Computed values

compound & space group & case & functional & remark & pair binding energy (positive when binding is favorable) [eV] \\
\hline
Cu & No. 225 & C-H interstitial pair, separated by 3.63 Å, 1 host atom adjacent to both, 6 Cu around C, 6 Cu around H, 108-site supercell & RPBE on rescaled r²SCAN geometries & not checked against measurements & 0.009 \\